Calculated properties

[DFT-r2SCAN] NbGe2 [P3212], Mn substituting for Nb, 1 in 9 (remark: doubtful): ΔE_sub = 1.6 eV
[DFT-PBEsol] SnSi5C4Ge2 [Pmm2], neutral C vacancy defect (site 1 of 4), pure-element reservoirs, 48-atom supercell: E_f = -1.3 eV